First-principles data

| formula | case | theory | remark | result |
|---|---|---|---|---|
| O-covered Mo(110) (0.50 ML, threefold sites, 2×1) | C atom (bonded to 2 O and C) of intact adsorbed EtCOOH, 0.89 nm⁻² coverage | PBEsol ΔSCF on r2SCAN+rVV10 geometries | not checked against measurements | C 1s binding energy plus adsorbate-free surface work function, minus the 1s binding energy of C bonded to 2 O and C in gaseous propionic acid -2.23 eV |
| gas-phase reaction [Ge(NEtMe)2]2 → 2 Ge(NEtMe)2 | - | a collision-limit estimate on ωB97M-V//PBE0-D3(BJ) | not checked against measurements | log10 of the upper limit to the high-pressure-limit rate constant (s⁻¹) at 200 °C 11.6; log10 of the upper limit to the high-pressure-limit rate constant (s⁻¹) at 300 °C 13.0 |